First-principles data

clean Mo(110), MoF6 adsorbed on a full inhibitor layer of butanethiol (bound by BuSH → C4H9S* + ½ H2; 5.9 per nm²), less one molecule per cell,, lateral cell area: 1.54 nm²; r2SCAN+rVV10; shortest distance from the molecule's Mo to the surface's Mo 2.60 Å; height of the precursor's Mo above the undisturbed layer's top heavy atom -4.7 Å; net Bader charge of the adsorbed molecule -2.42 e